Simulation summary

Crystal	Space group	Functional	Enthalpy of formation [eV per atom]
Pb₂CdSSe₂	P3̄m1	LDA	-0.5
MgSc₂Te₄	R3̄m	rVV10	-1.0